{"compound": "reaction CoH(PF3)4(g) + (CH3)3CNH2(g) → Co(s) + 4 PF3(g) + 1/4 C2H4(g) + HCN(g) + 5/2 CH4(g)", "method": "rev-vdW-DF2", "remark": "this method missed its lab check, putting depositions too far uphill", "reaction energy (electronic) [eV]": 3.29, "ΔG at 200 °C with each gas at 1 bar [eV]": -1.46, "ΔG at 300 °C with each gas at 1 bar [eV]": -2.35, "ΔG at 400 °C with each gas at 1 bar [eV]": -3.22}